Computed values

According to r2SCAN meta-GGA, Fe replacing vanadium in MgVO3 (space group No. 63) (1 in 8) has a substitutional energy of 4.04 eV.
According to TM, Sn replacing Hf in B1 HfC (1 in 16) (remark: doubtful: it includes the strain energy of another functional's geometry) has a substitutional energy of 5.57 eV.